Simulation summary

Compound & Method & Remark & Result \\
\hline
single Co adatom at a close-packed step on the Rh(100) surface & RPBE & the same calculation in r2SCAN+rVV10 missed its lab check on barriers & upper-terrace diffusion barrier (hopping) 0.808 eV; E$_{a}$ for hopping along the step foot 0.653 eV; activation energy for hopping down over the step edge, starting at the upper edge 1.013 eV; ΔE$_{ES}$ for the hopping mechanism, E$_{TS}$(descent) − E$_{TS}$(terrace) 0.322 eV; step-descent barrier by exchange, from the upper step edge 0.871 eV; ES barrier for descent by exchange, E$_{saddle}$(step) − E$_{saddle}$(terrace) 0.180 eV \\
a single Mo adatom at a close-packed step of Nb(110) & DFT (PBEsol) & the same calculation in r2SCAN+rVV10 missed its lab check on barriers; the adatom is metastable, as it's lower once it enters or rearranges the surface & upper-terrace diffusion barrier (hopping) 0.367 eV; E$_{a}$ for hopping along the step foot 0.396 eV; activation energy for hopping down over the step edge, starting at the upper edge 1.640 eV; ΔE$_{ES}$ for the hopping mechanism, E$_{TS}$(descent) − E$_{TS}$(terrace) 1.030 eV; step-descent barrier by exchange, from the upper step edge 0.176 eV; ES barrier for descent by exchange, E$_{saddle}$(step) − E$_{saddle}$(terrace) -0.434 eV \\
one Fe adatom at the A step of Os(0001), the step with a square microfacet & RPBE & the same calculation in r2SCAN+rVV10 missed its lab check on barriers & upper-terrace diffusion barrier (hopping) 0.297 eV; E$_{a}$ for hopping along the step foot 0.836 eV; activation energy for hopping down over the step edge, starting at the upper edge 0.479 eV; ΔE$_{ES}$ for the hopping mechanism, E$_{TS}$(descent) − E$_{TS}$(terrace) 0.200 eV \\
a single Pt adatom at an A step (with a square microfacet) of Ni(111) & RPBE & the same calculation in r2SCAN+rVV10 missed its lab check on barriers & upper-terrace diffusion barrier (hopping) 0.083 eV; E$_{a}$ for hopping along the step foot 0.476 eV; activation energy for hopping down over the step edge, starting at the upper edge 0.656 eV; ΔE$_{ES}$ for the hopping mechanism, E$_{TS}$(descent) − E$_{TS}$(terrace) 0.451 eV; step-descent barrier by exchange, from the upper step edge 0.223 eV; ES barrier for descent by exchange, E$_{saddle}$(step) − E$_{saddle}$(terrace) 0.018 eV \\